Simulation summary

r2SCAN+U predicts that Sr2CuF6 (Cmce) has an elastic shear modulus of 31 GPa and a Young's modulus E of 82 GPa.

r2SCAN+rVV10 predicts that Pt$_2$Bi$_3$Te (No. 164) has an elastic shear modulus of 22 GPa and a Young's modulus E of 57 GPa.

r2SCAN meta-GGA gives YAg$_4$Al$_2$ (No. 139) an elastic shear modulus of 37 GPa and a Young's modulus E of 98 GPa.

r2SCAN meta-GGA predicts that UWO$_5$ (No. 17) has an elastic shear modulus of 70 GPa and a Young's modulus E of 180 GPa.

r2SCAN+rVV10 gives Ca3Bi2Te6 (R-3m) an elastic shear modulus of 21 GPa and a Young's modulus E of 53 GPa.

r2SCAN meta-GGA gives Pd7Al3 (C2/m) an elastic shear modulus of 62 GPa and a Young's modulus E of 166 GPa.

r2SCAN+U gives Li$_2$CoTi$_4$O$_4$(AsO$_4$)$_4$ (No. 1) an elastic shear modulus of 52 GPa and a Young's modulus E of 131 GPa.

r2SCAN meta-GGA gives Fe$_3$Ir$_4$ (No. 139) an elastic shear modulus of 114 GPa and a Young's modulus E of 298 GPa.

r2SCAN meta-GGA predicts that Nb$_4$FeP (No. 124) has an elastic shear modulus of 93 GPa and a Young's modulus E of 240 GPa.

r2SCAN meta-GGA predicts that Li$_2$Mg$_2$Cu (No. 166) has an elastic shear modulus of 23 GPa and a Young's modulus E of 58 GPa.

r2SCAN meta-GGA gives GaIrO4 (I41md) an elastic shear modulus of 106 GPa and a Young's modulus E of 277 GPa.

r2SCAN meta-GGA predicts that ErWC$_2$ (No. 62) has an elastic shear modulus of 129 GPa and a Young's modulus E of 324 GPa.